Within PBE+D3(BJ), LaSbTe$_{4}$ (P$\bar{6}$m2) is found to have a volume per atom of 34 Å^3/atom.
Zn2SnO4 (Pbam) was studied in PBE, where its volume per atom equals 12 Å^3/atom.
ScInN$_{2}$ (P4/mmm) was studied in r²SCAN, where its effective mass of electrons equals 0.13 m0.
Within PBE, Pb$_{2}$HfZrO$_{6}$ (P4/mmm) is found to have a theoretical direct gap E$_{g}$,dir of 2.391 eV.
cubic VC was studied in LDA, where its unit-cell edge length a equals 4.088 Å, its volumetric mass density equals 6.119 g/cm3 and its mean nearest-neighbour distance equals 2.044 Å. Experiment gives VC (Fm-3m) a = 4.172 Å (B1) and a density of 5.8 g/cm³ (given as specific gravity).
8H-SiC (P6$_{3}$mc) (uniaxial strain ε = +0.5% along [1$\bar{1}$00]) was studied in PBE, where its average lateral strain equals -0.070 %.
Within WC, BAl$_{2}$N$_{3}$ (P3m1) is found to have a volume per atom of 9 Å^3/atom.
Ga₄S₂SeTe (P3m1) was studied in PBE+D3(BJ) (remark: without LO-TO splitting), where its maximum zone-center phonon frequency (no LO-TO splitting) equals 320 cm⁻¹.